Calculations on hydrolytic cleavage of the Ge–O bond in a Ge(OH)₃-OSi(OH)₃ cluster representing the oxide of SiGe in water (associative route in pure H₂O, 3 explicit waters in addition to the reactants) with LC-ωPBE-D3(BJ)/SMD//B3LYP-D4 (remark: this method missed its lab check) yield an overall free-energy barrier ΔG‡ (25 °C, largest climb from the reactants or any earlier minimum) of 52.8 kJ/mol and a log10 of the per-bond transition state theory rate in s⁻¹ at 25 °C in pure H2O of 3.5.